Within r2SCAN+rVV10, the reaction O-H* + Sn(NEtMe)4 → O-Sn(NEtMe)3* + HNEtMe (first ligand exchange) on hydroxylated rutile SnO₂(110) with 4.7 terminal and 4.7 bridging OH groups per nm² (cell cross-section 1.29 nm² parallel to the surface) (remark: not checked against measurements; other bonds change too; sensitive to the slab's thickness) is found to have an E_ads before reaction (negative = bound) of -1.07 eV, an E_rxn (separated products vs. separated reactants) of -0.98 eV, a ΔE_rxn from the separated reactants to the adsorbed products, prior to desorption of -1.99 eV and an E_des (product) of 1.01 eV.
The etch step (*O)SiF3 + COF2(g) → *OCOF + SiF4(g) (COF2 breaking the last Si-O back bond; once the site has reacted with 2 HF) on amorphous SiO2 with 4.1 F per nm² (at the Si that starts bonded to F at 1.56, F at 1.57, F at 1.57 and O at 1.60 Å, whose 1.60 Å bond breaks, 1.45 nm² cell) was studied in HSE06-D3(BJ)//r2SCAN+rVV10 (remark: not checked against measurements; one patch of a glass that a learned potential made; one site of one small amorphous model; the surface is metastable, as it has a lower form), where its adsorption energy E_ads before reaction (negative = exothermic) equals -0.31 eV, its energy of reaction for infinitely separated reactants and products equals 0.23 eV, its ΔE_rxn (separated reactants → separated products, best site found) equals -0.30 eV and its ΔE (separated reactants → adsorbed products) equals -0.16 eV.
The reaction GeH4(g) → GeH3* + H* (dissociative adsorption; GeH3 goes to the Al adatom and H to the N rest atom) at an adatom and the nearest rest atom (bare Al and bare N) on 2×2 Al adatom structure of clean AlN(000-1) (cell cross-section 1.00 nm² parallel to the surface) was studied in ωB97M-V//r2SCAN+rVV10 (remark: not checked against measurements), where its E_ads before reaction (negative = bound) equals -0.64 eV and its energy of the product at the best site found, relative to the separated reactants equals -2.95 eV.
Within ωB97M-V//r2SCAN+rVV10, the ligand transfer F* + In(CH3)3 → CH3* + InF(CH3)2, which hands CH3 to a top Mg atom (originally bonded to 5 F) on MgF₂(110) (simulation cell with a 1.58 nm² cross-section parallel to the surface) (remark: not checked against measurements) is found to have an E_ads before reaction (negative = bound) of -1.18 eV.
The ligand transfer O* + GeF4 → O-GeF3* + F*, which hands F to a top Zn atom (originally bonded to 3 O) on bare wurtzite ZnO(10-10) (1.34 nm² cell) was studied in RPBE//r2SCAN+rVV10 (remark: not checked against measurements), where its E_ads before reaction (negative = bound) equals -1.32 eV and its reaction energy from the separated reactants to the product equals -0.94 eV.
The ligand transfer F* + SiCl(CH3)3 → Cl* + SiF(CH3)3, which hands Cl to a top Al atom (originally bonded to 3 O and 3 F) on fluorinated (0001)-oriented alpha-phase Al₂O₃, fluorine areal density 15.3×10¹⁴ cm⁻² (simulation cell with a 1.37 nm² cross-section parallel to the surface) was studied in rev-vdW-DF2//r2SCAN+rVV10 (remark: not checked against measurements), where its E_ads before reaction (negative = bound) equals -0.29 eV and its E_rxn for the most stable form of the surface found, isolated reactants to isolated products equals 0.74 eV.
The ligand transfer F* + Hhfac → hfac* + HF, which hands hfac to a top Li atom (originally bonded to 5 F) on LiF(100) (simulation cell with a 1.18 nm² cross-section parallel to the surface) was studied in RPBE//r2SCAN+rVV10 (remark: not checked against measurements), where its E_ads before reaction (negative = bound) equals 0.58 eV and its E_rxn for the most stable form of the surface found, isolated reactants to isolated products equals 1.11 eV.
The ligand transfer F* + SiCl2(CH3)2 → Cl* + SiFCl(CH3)2, which hands Cl to the added Ga atom (originally bonded to 6 F) on GaF₃(01-12) plus one GaF₃ unit (simulation cell with a 2.01 nm² cross-section parallel to the surface) was studied in rev-vdW-DF2//r2SCAN+rVV10 (remark: not checked against measurements), where its E_ads before reaction (negative = bound) equals -0.85 eV, its ΔE_rxn (separated reactants → adsorbed products, before desorption) equals -0.24 eV and its E_rxn for the most stable form of the surface found, isolated reactants to isolated products equals -0.76 eV.
The reaction N-H* + GeMe4 → N-GeMe3* + CH4 (first ligand exchange) on β-Si₃N₄(0001) functionalized with 6.0 NH₂ and 6.0 NH per square nanometer (calculated in a cell of 1.50 square nanometers) was studied in HSE06-D3(BJ)//r2SCAN+rVV10 (remark: not checked against measurements), where its adsorption energy E_ads of the reactant (negative = exothermic) equals -0.49 eV, its energy of reaction ΔE_r (reactants and products both separated) equals -0.69 eV, its energy of the adsorbed products relative to the separated reactants, prior to desorption equals -0.85 eV and its energy cost of releasing the product molecule from the surface into the gas phase equals 0.16 eV.
Within rev-vdW-DF2//r2SCAN+rVV10, the reaction SiH3(NiPr2) → SiH3* + NiPr2* (dissociative adsorption) on bare Al(111) (1.10 nm² cell) (remark: not checked against measurements) is found to have an E_ads before reaction (negative = bound) of -0.54 eV, a reaction energy relative to the separated reactants of 0.13 eV and an energy of the product at the best site found, relative to the separated reactants of -0.58 eV.
Within r2SCAN+rVV10, the reaction SiH4(g) → SiH3* + H* (dissociative adsorption; SiH3 goes to the N rest atom and H to the In adatom) at an adatom and the nearest rest atom (bare In and bare N) on 2×2 In adatom structure of clean InN(000-1) (cell cross-section 1.30 nm² parallel to the surface) (remark: not checked against measurements) is found to have an E_ads before reaction (negative = bound) of -0.77 eV and a reaction energy relative to the separated reactants of -3.27 eV.
Within r2SCAN+rVV10, the ligand transfer F* + HBr → Br* + HF, which hands Br to a top Zr atom (originally bonded to 6 F) on β-ZrF₄ (100) surface (simulation cell with a 1.54 nm² cross-section parallel to the surface) (remark: not checked against measurements) is found to have an E_ads before reaction (negative = bound) of -0.64 eV, a reaction energy at infinite separation of both reactants and products of 0.24 eV, a ΔE_rxn (separated reactants → adsorbed products, before desorption) of -0.30 eV and a reaction energy of the product desorption step of 0.54 eV.
The reaction GeH4(g) + NH2* → NH(GeH3)* + H2(g) (exchange with a surface group; the two bonds swap partners) at a surface Ga atom on otherwise clean GaN(10-10) (a neighbouring N bears H, 1.32 nm² cell) was studied in RPBE//r2SCAN+rVV10 (remark: not checked against measurements), where its E_ads before reaction (negative = bound) equals 0.02 eV, its E_rxn (separated products vs. separated reactants) equals 0.24 eV, its ΔE_rxn from the separated reactants to the adsorbed products, prior to desorption equals 0.30 eV and its E_des (product) equals -0.06 eV.
The etch step *AsH + HCl(g) → Cl (on 1 Ga) + *AsH-H (HCl splitting its H-Cl bond; once the site has reacted with 1 HCl) on unpassivated GaAs(110) surface (computational cell spanning 1.35 nm² in the surface plane) was studied in RPBE//r2SCAN+rVV10 (remark: not checked against measurements), where its adsorption energy E_ads before reaction (negative = exothermic) equals -0.16 eV and its reaction energy from separated reactants to product equals 0.07 eV.
The reaction InMe3 → InMe2* + Me* (dissociative adsorption) on m-ZrO₂(-111) surface, adsorbate-free (calculated in a cell of 1.33 square nanometers) was studied in r2SCAN+rVV10 (remark: not checked against measurements), where its adsorption energy E_ads of the reactant (negative = exothermic) equals -1.49 eV, its reaction energy relative to the separated reactants equals -1.26 eV and its reaction energy referenced to the separated reactants, for the most favourable site found equals -1.33 eV.
Within HSE06-D3(BJ)//r2SCAN+rVV10 with a CCSD(T) cluster correction, the etch step (*Si)SiF3 + Br(g) → *Si• + SiBrF3(g) (Br• breaking the last Si-Si back bond; once the site has reacted with 2 F2) on mono-F-terminated Si(100)-(2×1) (one F bonded to each dimer atom) (simulation cell with a 1.18 nm² cross-section parallel to the surface) (remark: not checked against measurements; without the halogen atom's spin-orbit coupling) is found to have an E_ads before reaction (negative = bound) of -0.16 eV and a reaction energy at infinite separation of both reactants and products of -1.70 eV.
Within r2SCAN+rVV10, the reaction WF6 → WF5* + F* (dissociative adsorption) on uncovered MgO(100) surface (cell cross-section 1.41 nm² parallel to the surface) (remark: not checked against measurements) is found to have an E_ads before reaction (negative = bound) of -2.30 eV, a reaction energy relative to the separated reactants of -3.24 eV and an energy of the product at the best site found, relative to the separated reactants of -3.71 eV.
Within HSE06-D3(BJ)//r2SCAN+rVV10, the etch step (*Ge)3GeI + I2(g) → (*Ge)2GeI2 + *GeI (I2 breaking the Ge-Ge back bond) on Ge(111) with a full layer of H, one on each top Ge atom (simulation cell with a 1.25 nm² cross-section parallel to the surface) (remark: not checked against measurements) is found to have an E_ads before reaction (negative = bound) of -0.58 eV.
Within r2SCAN+rVV10, the etch step *InF + F2(g) → *InF-F + F (on 1 P), where F is shared with In (F2 splitting its F-F bond; once the site has reacted with 1 F2) on bare InP(110) (1.47 nm² cell) (remark: not checked against measurements) is found to have an E_ads before reaction (negative = bound) of -0.24 eV and a reaction energy from the separated reactants to the product of -6.00 eV.
The reaction O-H* + AlMe3 → O-AlMe2* + CH4 (first ligand exchange) on OH-terminated 4H-SiC(0001) with one OH per surface Si (calculated in a cell of 0.98 square nanometers) was studied in HSE06-D3(BJ)//r2SCAN+rVV10 with a CCSD(T) cluster correction (remark: not checked against measurements; on the hexagonally stacked one of this polytype's two terraces), where its adsorption energy E_ads of the reactant (negative = exothermic) equals -0.81 eV, its energy of reaction ΔE_r (reactants and products both separated) equals -2.53 eV, its energy of the adsorbed products relative to the separated reactants, prior to desorption equals -2.69 eV and its energy cost of releasing the product molecule from the surface into the gas phase equals 0.16 eV.
The reaction O-H* + Si2Cl6 → O-Si(SiCl3)Cl2* + HCl (first ligand exchange; SiCl3 = trichlorosilyl) on TiN(111) surface with every next-layer N site taken by O and H bound to one O in three (cell cross-section 0.93 nm² parallel to the surface) was studied in RPBE//r2SCAN+rVV10 (remark: not checked against measurements), where its E_ads before reaction (negative = bound) equals 0.44 eV, its E_rxn (separated products vs. separated reactants) equals 0.92 eV, its reaction energy from separated reactants to separated products, best site found equals 0.71 eV, its ΔE_rxn from the separated reactants to the adsorbed products, prior to desorption equals 0.95 eV and its E_des (product) equals -0.03 eV.
The etch step (*C)2(*CH)CH + HCl(g) → (*C)2(*CH)CCl + H2(g) (HCl replacing H) on diamond(100)-(2×1), with one H on each dimer atom (1.01 nm² cell) was studied in r2SCAN+rVV10 (remark: not checked against measurements), where its adsorption energy E_ads before reaction (negative = exothermic) equals -0.15 eV, its energy of reaction for infinitely separated reactants and products equals 0.57 eV, its ΔE (separated reactants → adsorbed products) equals 0.53 eV and its energy required to desorb the volatile reaction product equals 0.05 eV.
The reaction NH3(g) → NH2* + H* (dissociative adsorption; NH2 goes to the Sc atom and H to the N atom) at two bonded surface atoms (bare Sc and bare N) on clean GaN (10-10) (cell cross-section 1.32 nm² parallel to the surface) was studied in RPBE//r2SCAN+rVV10 (remark: not checked against measurements), where its E_ads before reaction (negative = bound) equals -1.09 eV and its reaction energy relative to the separated reactants equals -1.33 eV.
Within RPBE//r2SCAN+rVV10, the etch step (*O)SiF3 + HCl(g) → *OH + SiClF3(g) (HCl breaking the last Si-O back bond; once the site has reacted with 2 HF; the site also has a dative bond to *NH2) on amorphous Si₂N₂O with NH₂, OH and NH surface densities of 1.7, 3.4 and 3.4 nm⁻², respectively (reacting Si with initial Si–F 1.64, 1.64, 1.67 Å, Si–N 1.75 Å and Si–O 1.77 Å, 1.77 Å bond cleaved, 1.18 nm² supercell) (remark: not checked against measurements; a proton is already shared or passed in the adsorbed state; one patch of a glass that a learned potential made; one site of one small amorphous model; other bonds change too; the reference surface relaxed to a lower form; the surface is metastable, as it has a lower form) is found to have an adsorption energy E_ads before reaction (negative = exothermic) of -0.20 eV.
Within r2SCAN+rVV10, the reaction H2(g) + CH3* → H* + CH4(g) (exchange with a surface group; the molecule's H atom bonds to the surface group's C atom, and the rest of the molecule stays on the surface) at a surface Al atom on otherwise clean AlSb(110) surface (Sb-H at a neighbouring site, 1.61 nm² periodic surface cell) (remark: not checked against measurements) is found to have an E_ads before reaction (negative = bound) of -0.09 eV, an E_rxn (separated products vs. separated reactants) of 0.10 eV, a reaction energy from separated reactants to separated products, best site found of -0.18 eV, a ΔE_rxn from the separated reactants to the adsorbed products, prior to desorption of -0.11 eV and an E_des (product) of 0.21 eV.
Within rev-vdW-DF2//r2SCAN+rVV10, the ligand transfer F* + AlCl(CH3)2 → CH3* + AlFCl(CH3), which hands CH3 to a top Ca atom (originally bonded to 7 F) on CaF₂(111) (simulation cell with a 1.52 nm² cross-section parallel to the surface) (remark: not checked against measurements) is found to have an E_ads before reaction (negative = bound) of -1.50 eV and a reaction energy at infinite separation of both reactants and products of 1.21 eV.
The reaction OH* + H2O2 → OOH* + H2O (surface group's replacement) on hydroxylated beta-Ga₂O₃ (010) surface with 5.8 terminal and 5.8 bridging OH groups per square nanometre (cell cross-section 1.37 nm² parallel to the surface) was studied in HSE06-D3(BJ)//r2SCAN+rVV10 (remark: not checked against measurements), where its E_ads before reaction (negative = bound) equals -0.91 eV, its E_rxn (separated products vs. separated reactants) equals 0.43 eV, its reaction energy from separated reactants to separated products, best site found equals -0.10 eV, its ΔE_rxn from the separated reactants to the adsorbed products, prior to desorption equals -0.73 eV and its E_des (product) equals 1.16 eV.
The reaction O-H* + Ni(iPr-amd)2 → O-Ni(iPr-amd)* + HiPr-amd (first ligand exchange; iPr-amd = N,N'-diisopropylacetamidinato) on hydroxylated monoclinic HfO₂(-111) with 2.3 terminal and 2.3 bridging OH/nm² (cell cross-section 1.31 nm² parallel to the surface) was studied in r2SCAN+rVV10 (remark: not checked against measurements; crowded by its periodic images), where its E_ads before reaction (negative = bound) equals -1.99 eV.
The reaction AsH2C(CH3)3(g) → AsHC(CH3)3* + H* (dissociative adsorption; AsHC(CH3)3 goes to the In atom and H to the Sb atom) at two bonded surface atoms (bare In and bare Sb) on clean InSb (110) (cell cross-section 1.80 nm² parallel to the surface) was studied in ωB97M-V//r2SCAN+rVV10 (remark: not checked against measurements), where its E_ads before reaction (negative = bound) equals -0.97 eV and its reaction energy relative to the separated reactants equals -0.65 eV.
Within ωB97M-V//r2SCAN+rVV10 with a CCSD(T) cluster correction, the reaction SiH2Cl2(g) + H* → SiH2Cl* + HCl(g) (exchange with a surface group; the molecule's Si atom gives one of its own H atoms to the leaving group, and takes the surface's) at a surface Sn atom next to Ge on Ge(001) surface with a 2×1 surface unit cell and H termination (cell cross-section 2.56 nm² parallel to the surface) (remark: not checked against measurements) is found to have an E_ads before reaction (negative = bound) of -0.34 eV, an E_rxn (separated products vs. separated reactants) of 0.46 eV, a ΔE_rxn from the separated reactants to the adsorbed products, prior to desorption of 0.19 eV and an E_des (product) of 0.27 eV.
Within RPBE//r2SCAN+rVV10, the ligand transfer F* + AlCl(CH3)2 → Cl* + AlF(CH3)2, which hands Cl to a top Al atom (originally bonded to 5 F) on α-AlF₃(01-12) at its fivefold-coordinated site (simulation cell with a 1.92 nm² cross-section parallel to the surface) (remark: not checked against measurements) is found to have an E_ads before reaction (negative = bound) of -1.03 eV.
The reaction O-H* + ZrCp(NMe2)3 → O-Zr(C5H5)(NMe2)2* + HNMe2 (first ligand exchange) on hydroxylated bixbyite In₂O₃(111) with 3.4×10¹⁴ cm⁻² bridging OH groups (cell cross-section 1.78 nm² parallel to the surface) was studied in rev-vdW-DF2//r2SCAN+rVV10 (remark: not checked against measurements), where its E_ads before reaction (negative = bound) equals -1.21 eV, its E_rxn (separated products vs. separated reactants) equals -0.61 eV, its reaction energy from separated reactants to separated products, best site found equals -1.48 eV, its ΔE_rxn from the separated reactants to the adsorbed products, prior to desorption equals -1.43 eV and its E_des (product) equals 0.83 eV.